In4PAs3(100) slab (space group No. 31), 6.4 Å thick film | r2SCAN | surface energy γ 0.66 J m-2
Pd2SnSe3(0001) slab (space group No. 164), 10.0 Å thick film | HISS (remark: doubtful: it includes the strain energy of another functional's geometry) | surface energy γ 0.34 J m-2
ScZrZn3(010) slab (space group No. 63), 12.7 Å thick film | PET-OMat-S (machine-learned potential) | surface energy γ 1.00 J m-2
YScSb (space group P4/nmm), (100) surface, 8.6 Å film | r2SCAN | surface energy γ 1.23 J m-2
Np2Pt2In(100) slab (space group No. 127), 7.6 Å thick film | PBEsol (remark: not the ground state) | surface energy γ 1.64 J m-2
La3FeC3 (space group Cmcm), (100) surface, 8.6 Å film | r2SCAN (remark: doubtful) | surface energy γ 1.30 J m-2
Nb2Co2In(100) slab (space group No. 127), 14.0 Å thick film | HSE06 (remark: doubtful: it includes the strain energy of another functional's geometry) | surface energy γ 2.27 J m-2
MgY6Ru5(001) slab (space group No. 71), 21.6 Å thick film | HSE06 (remark: doubtful: it includes the strain energy of another functional's geometry) | surface energy γ 1.72 J m-2
Sc3GaO(110) slab (space group No. 63), 6.4 Å thick film | PBEsol | surface energy γ 1.57 J m-2
alpha-CV2(110) slab, 7.1 Å thick film | HSE06 (remark: doubtful: it includes the strain energy of another functional's geometry) | surface energy γ 3.37 J m-2
IrPdGe(100) slab (space group No. 129), 9.6 Å thick film | WC (remark: doubtful: it includes the strain energy of another functional's geometry) | surface energy γ 1.62 J m-2
In2Se(001) slab (space group No. 63), 6.0 Å thick film | LDA (remark: doubtful: it includes the strain energy of another functional's geometry) | surface energy γ 0.33 J m-2
ZnAlPS (space group R3m), (11-20) surface, 9.6 Å film | HSE06 | surface energy γ 0.73 J m-2
YCoAl2(001) slab (space group No. 63), 3.5 Å thick film | r²SCAN+rVV10+SOC (remark: doubtful: it includes the strain energy of another functional's geometry) | surface energy γ 1.90 J m-2
VWGeSi3(010) slab (space group No. 38), 4.5 Å thick film | r2SCAN (remark: doubtful: it includes the strain energy of another functional's geometry) | surface energy γ 2.00 J m-2
TaPd3(100) slab (space group No. 59), 4.5 Å thick film | HISS (remark: doubtful: it includes the strain energy of another functional's geometry) | surface energy γ 1.88 J m-2
NiGeP3(010) slab (space group No. 9), 15.8 Å thick film | HSE06 (remark: doubtful: it includes the strain energy of another functional's geometry) | surface energy γ 0.68 J m-2
Ni3Si(100) slab (space group No. 139), 5.2 Å thick film | HSE03 (remark: doubtful: it includes the strain energy of another functional's geometry) | surface energy γ 2.19 J m-2
Ti4Nb3 (space group I4/mmm), (110) surface, 11.5 Å film | HSE06 (remark: doubtful: it includes the strain energy of another functional's geometry) | surface energy γ 1.99 J m-2
Sc2CuGa3(11-20) slab (space group No. 156), 6.3 Å thick film | HISS (remark: doubtful: it includes the strain energy of another functional's geometry) | surface energy γ 1.57 J m-2
ScPdAu4(010) slab (space group No. 12), 12.9 Å thick film | PBEsol | surface energy γ 1.38 J m-2
PtSeTe (space group P21/m), (010) surface, 5.9 Å film | PBEsol | surface energy γ 0.88 J m-2
Ta5Rh4Pd(110) slab (space group No. 123), 8.0 Å thick film | HSE06 (remark: doubtful: it includes the strain energy of another functional's geometry) | surface energy γ 2.76 J m-2
MgSnGe2O6(001) slab (space group No. 15), 8.0 Å thick film | HSE06 | surface energy γ 0.89 J m-2
wolframite-type MgWO4(001) slab, 9.9 Å thick film | LAK (remark: doubtful: it includes the strain energy of another functional's geometry) | surface energy γ 1.27 J m-2
Ca2Zn3Al(010) slab (space group No. 8), 6.7 Å thick film | MACE-MPA-0 (machine-learned potential) | surface energy γ 0.85 J m-2
Cs2IrFCl5(100) slab (space group No. 107), 14.2 Å thick film | r2SCAN | surface energy γ 0.10 J m-2
Y2SnTe4(001) slab (space group No. 12), 6.8 Å thick film | r2SCAN | surface energy γ 0.96 J m-2
NiCuAl(010) slab (space group No. 63), 11.7 Å thick film | N12 (remark: doubtful: it includes the strain energy of another functional's geometry) | surface energy γ 2.16 J m-2
HfW2TiO8(001) slab (space group No. 71), 6.9 Å thick film | BEEF-vdW (remark: doubtful: it includes the strain energy of another functional's geometry) | surface energy γ 0.90 J m-2
Ta2RuCoSi2(11-20) slab (space group No. 166), 7.8 Å thick film | PBEsol | surface energy γ 2.14 J m-2
InBiSe2(10-10) slab (space group No. 166), 6.1 Å thick film | HISS+SOC (remark: doubtful: it includes the strain energy of another functional's geometry) | surface energy γ 0.21 J m-2